Simulation summary

formula	space group	functional	remark	energy difference ΔE with respect to the P-3c1 arrangement having 50% dissimilar-atom pairs [meV per atom]
Mg4Ta2O9	P-3	SCAN	doubtful: it includes the strain energy of another functional's geometry	199.8